Calculated properties

## TlCuUS3 (Cmcm)
r2SCAN meta-GGA results
effective density of valence states at 300 K: 8.4e+20 per cm³
distance to the next valence band of its spin: 0.00 eV
distance to the valence top of the other spin: 0.68 eV

## Cu3Mo4O12 (R-3)
r²SCAN+U results
effective density of valence states at 300 K: 9.7e+19 per cm³
distance to the next valence band of its spin: 0.00 eV
distance to the valence top of the other spin: 0.51 eV

## Fe2Si3 (P-4c2)
r2SCAN meta-GGA results
effective density of valence states at 300 K: 5.3e+18 per cm³
distance to the next valence band of its spin: 0.76 eV
distance to the valence top of the other spin: 0.29 eV

## Sr4Ce3NpN8 (R-3m)
r2SCAN meta-GGA results
effective density of valence states at 300 K: 5.6e+20 per cm³
distance to the next valence band of its spin: 0.00 eV
distance to the valence top of the other spin: 0.97 eV

## RbCoRuF6 (P-1)
r²SCAN+U results
effective density of valence states at 300 K: 3.4e+20 per cm³
distance to the next valence band of its spin: 0.24 eV
distance to the valence top of the other spin: 0.39 eV

## Rb3Y3NpO8 (R-3m)
r2SCAN meta-GGA results
effective density of valence states at 300 K: 2.3e+21 per cm³
distance to the next valence band of its spin: 0.00 eV
distance to the valence top of the other spin: 2.47 eV

## CuMg30MnO32 (P4/mmm)
r²SCAN+U results
effective density of valence states at 300 K: 4.8e+20 per cm³
distance to the next valence band of its spin: 0.00 eV
distance to the valence top of the other spin: 0.66 eV

## SrMn(SeO4)2 (R-3)
r²SCAN+U results
effective density of valence states at 300 K: 5e+20 per cm³
distance to the next valence band of its spin: 0.02 eV
distance to the valence top of the other spin: 1.54 eV

## EuTiSiO5 (C2/c)
r2SCAN meta-GGA results
effective density of valence states at 300 K: 1.4e+21 per cm³
distance to the next valence band of its spin: 0.00 eV

## BaCa2AgF8 (P-1)
r2SCAN meta-GGA results
effective density of valence states at 300 K: 4.8e+20 per cm³
distance to the next valence band of its spin: 0.41 eV
distance to the valence top of the other spin: 0.16 eV

## Rb2LiCmCl6 (Fm-3m)
r²SCAN+rVV10 results
effective density of valence states at 300 K: 7.5e+20 per cm³
distance to the next valence band of its spin: 0.00 eV
distance to the valence top of the other spin: 0.47 eV

## NbHTe2 (R3m)
r²SCAN+rVV10 results
effective density of valence states at 300 K: 6.7e+19 per cm³
distance to the next valence band: 0.17 eV

## NaNiF4 (P21/c)
r²SCAN+U results
effective density of valence states at 300 K: 2.6e+20 per cm³
distance to the next valence band of its spin: 0.46 eV
distance to the valence top of the other spin: 0.35 eV

## Zn3Al4Cr2O12 (C2/m)
r²SCAN+U results
effective density of valence states at 300 K: 4.1e+20 per cm³
distance to the next valence band of its spin: 0.07 eV
distance to the valence top of the other spin: 0.06 eV

## Li8CoO5F (P1)
r²SCAN+U results
effective density of valence states at 300 K: 8.2e+20 per cm³
distance to the next valence band of its spin: 0.08 eV
distance to the valence top of the other spin: 0.00 eV

## Rb2CrTiS4 (Fddd)
r²SCAN+rVV10 results
effective density of valence states at 300 K: 3.6e+20 per cm³
distance to the next valence band of its spin: 0.00 eV
distance to the valence top of the other spin: 1.66 eV

## K2VBr2Cl4 (I4/m)
r²SCAN+U+rVV10 results
effective density of valence states at 300 K: 7.2e+19 per cm³
distance to the next valence band of its spin: 0.36 eV
distance to the valence top of the other spin: 0.20 eV

## Ra2MoF8 (C2/m)
r²SCAN+U results
effective density of valence states at 300 K: 1e+21 per cm³
distance to the next valence band of its spin: 0.26 eV
distance to the valence top of the other spin: 1.71 eV

## Li4InTcO6 (C2)
r2SCAN meta-GGA results
effective density of valence states at 300 K: 3.4e+20 per cm³
distance to the next valence band of its spin: 0.17 eV
distance to the valence top of the other spin: 1.45 eV

## K4LaPu3O12 (I4/mmm)
r2SCAN meta-GGA results
effective density of valence states at 300 K: 2.7e+20 per cm³
distance to the next valence band of its spin: 0.27 eV
distance to the valence top of the other spin: 1.40 eV

## Na2Ni3F8 (C2/m)
r²SCAN+U results
effective density of valence states at 300 K: 5.9e+20 per cm³
distance to the next valence band of its spin: 0.00 eV
distance to the valence top of the other spin: 0.05 eV

## Tl2MgCrF6 (I4/mmm)
r²SCAN+U results
effective density of valence states at 300 K: 7.4e+20 per cm³
distance to the next valence band of its spin: 0.98 eV
distance to the valence top of the other spin: 2.74 eV

## Cs4KPu3O12 (Immm)
r2SCAN meta-GGA results
effective density of valence states at 300 K: 2.8e+20 per cm³
distance to the next valence band of its spin: 0.01 eV
distance to the valence top of the other spin: 0.83 eV

## CuMg2(PO4)2 (P-1)
r2SCAN meta-GGA results
effective density of valence states at 300 K: 4e+20 per cm³
distance to the next valence band of its spin: 0.31 eV
distance to the valence top of the other spin: 0.26 eV

## CrZrTiO6 (P42nm)
r²SCAN+U results
effective density of valence states at 300 K: 7.6e+19 per cm³
distance to the next valence band of its spin: 0.00 eV
distance to the valence top of the other spin: 0.16 eV

## GdIn3S6 (P21/m)
r2SCAN meta-GGA results
effective density of valence states at 300 K: 6.9e+19 per cm³
distance to the next valence band of its spin: 0.27 eV
distance to the valence top of the other spin: 0.04 eV

## Na4PaU3N8 (R-3m)
r2SCAN meta-GGA results
effective density of valence states at 300 K: 4.1e+20 per cm³
distance to the next valence band of its spin: 0.15 eV
distance to the valence top of the other spin: 0.17 eV

## Cu3V2O9(O2) (C2/m)
r2SCAN meta-GGA results
effective density of valence states at 300 K: 3.6e+20 per cm³
distance to the next valence band of its spin: 0.43 eV
distance to the valence top of the other spin: 0.00 eV

## C6H12Cl2CuN4O4 (P21/c)
r²SCAN+rVV10 results
effective density of valence states at 300 K: 1.1e+21 per cm³
distance to the next valence band of its spin: 0.00 eV
distance to the valence top of the other spin: 0.37 eV

## SrFe3O(PO4)3 (P21/m)
r²SCAN+U results
effective density of valence states at 300 K: 1.4e+20 per cm³
distance to the next valence band of its spin: 0.00 eV
distance to the valence top of the other spin: 0.08 eV

## Rb2IrCl4F2 (C2/m)
r²SCAN+rVV10 results
effective density of valence states at 300 K: 1.4e+20 per cm³
distance to the next valence band of its spin: 0.30 eV
distance to the valence top of the other spin: 0.27 eV

## BaFeNpO5 (C2/c)
r²SCAN+U results
effective density of valence states at 300 K: 5.8e+20 per cm³
distance to the next valence band of its spin: 0.00 eV
distance to the valence top of the other spin: 0.89 eV